DFT results

r2SCAN meta-GGA run on InAlP2 (P-4m2) with Ge on 6.25% of the P sites (1.4×10²¹ cm⁻³), ordered alloy, periodic array of neutral dopants, at the undoped r2SCAN lattice, no spin-orbit coupling (remark: not checked against measurements) finished: energy of the conduction valley at 0.21 of the way from Γ to Z relative to the band edge in the undoped host = 0.134 eV, Δ energy of the conduction valley 0.21 of the way from Γ to Z above the CBM, doped vs. undoped = 0.007 eV, E_c(R) − E_CBM in the undoped host = 0.267 eV, Δ(E_R − E_CBM) of the conduction valley at R on doping = 0.007 eV
TASK on r2SCAN geometries run on InAlP₂ (P-4m2) at a substitutional C doping level of 1.4×10²¹/cm³ (12.5% of Al positions), ordered alloy, periodic array of neutral dopants, at the undoped r2SCAN lattice, site symmetry m, no spin-orbit coupling (remark: not checked against measurements; another form is close in energy, and other methods may prefer it) finished: energy of the conduction valley at 0.21 of the way from Γ to Z relative to the band edge in the undoped host = 0.113 eV, Δ energy of the conduction valley 0.21 of the way from Γ to Z above the CBM, doped vs. undoped = -0.129 eV, E_c(R) − E_CBM in the undoped host = 0.117 eV, Δ(E_R − E_CBM) of the conduction valley at R on doping = -0.343 eV